triclinic MgCaLi2Br4Cl2 (space group P1) was studied in HSE (remark: doubtful: it includes the strain energy of another functional's geometry), where its energy of mixing from Li2CaMgCl6 and Li2CaMgBr6 in the R3 structure equals 3.454 meV/atom.